crystal	space group	case	theory	remark	result
yttrium iridium gallium silicide Y2Ir3GaSi4	P-4m2, tetragonal	V_Si⁰ defect (site 3 of 3), supercell size: 30 atoms	r2SCAN meta-GGA	doubtful: a label or description may not fit the structure that was computed	mean outward shift of the defect site's first shell of neighbours -0.360 Å
intermetallic W2Mo7Pt3	Pm, monoclinic	V_Mo⁰ defect (site 3 of 4), supercell size: 24 atoms	GGA-PBEsol	-	mean outward shift of the defect site's first shell of neighbours -0.027 Å; largest shift of a host atom 0.117 Å
NbMo3Se6Te2	P3m1	neutral Mo vacancy (site 2 of 3), 36-atom cell	r²SCAN+rVV10	-	mean outward shift of the defect site's first shell of neighbours -0.004 Å; largest shift of a host atom 0.224 Å
KYIn2I6	R3	neutral I vacancy (4-fold site), 30-atom cell	HSE06 hybrid DFT	-	mean outward shift of the defect site's first shell of neighbours 0.605 Å; largest shift of a host atom 3.356 Å
hafnium zinc indium nitride Hf4ZnInN2	P-6m2, hexagonal	Hf_Zn⁰ defect, supercell size: 32 atoms	r2SCAN meta-GGA	-	mean outward shift of the defect site's first shell of neighbours 0.041 Å; largest shift of a host atom 0.225 Å
intermetallic PtCu3Zn4	Pmma, orthorhombic	Zn_Pt⁰ defect, supercell size: 32 atoms	r2SCAN meta-GGA	-	mean outward shift of the defect site's first shell of neighbours -0.009 Å; largest shift of a host atom 0.061 Å
chromium nickel gallium sulfide Cr4NiGaS8	I-4m2, tetragonal	Ga_Cr⁰ defect, supercell size: 28 atoms	r2SCAN meta-GGA	-	mean outward shift of the defect site's first shell of neighbours 0.036 Å; largest shift of a host atom 0.077 Å
intermetallic AgAl	P21/m, monoclinic	Al_Ag⁰ defect (site 1 of 2), supercell size: 32 atoms	r2SCAN meta-GGA	-	mean outward shift of the defect site's first shell of neighbours -0.004 Å; largest shift of a host atom 0.096 Å
In4N2PAs	P3m1, trigonal	V_In⁰ defect (next to 4 N), supercell size: 32 atoms	r2SCAN meta-GGA	-	mean outward shift of the defect site's first shell of neighbours 0.162 Å; largest shift of a host atom 0.432 Å
NbMoS2Se2	P-1	neutral Nb vacancy, 24-atom cell	r²SCAN+rVV10	-	mean outward shift of the defect site's first shell of neighbours 0.090 Å; largest shift of a host atom 0.625 Å
double perovskite LiLa2ReO6	-	V_Re⁰ defect, supercell size: 40 atoms	r2SCAN meta-GGA	-	mean outward shift of the defect site's first shell of neighbours 0.248 Å; largest shift of a host atom 0.486 Å
intermetallic Ru2CoCu2Al5	P4mm, tetragonal	Co_Cu⁰ defect (next to 8 Al, 5 Cu and 1 Ru), supercell size: 40 atoms	r2SCAN meta-GGA	-	mean outward shift of the defect site's first shell of neighbours -0.021 Å; largest shift of a host atom 0.057 Å
MoIr6Rh	P-6m2	neutral Rh-on-Ir antisite (site 2 of 2), 24-atom cell	r2SCAN meta-GGA	-	mean outward shift of the defect site's first shell of neighbours 0.001 Å; largest shift of a host atom 0.006 Å
hafnium zirconium niobium nitride Hf2ZrNbN4	I-4m2, tetragonal	V_N⁰ defect (next to 3 Hf, 1 Nb and 2 Zr), supercell size: 32 atoms	r2SCAN meta-GGA	-	mean outward shift of the defect site's first shell of neighbours -0.004 Å; largest shift of a host atom 0.085 Å
HfTi2SiO8	Cmm2, orthorhombic	Ti_Hf⁰ defect, supercell size: 48 atoms	HSE06 hybrid DFT	-	mean outward shift of the defect site's first shell of neighbours -0.093 Å; largest shift of a host atom 0.115 Å
GaAl3P2As2	P3m1, trigonal	As_P⁰ defect (next to 4 Al), supercell size: 32 atoms	r2SCAN meta-GGA	-	mean outward shift of the defect site's first shell of neighbours 0.051 Å; largest shift of a host atom 0.062 Å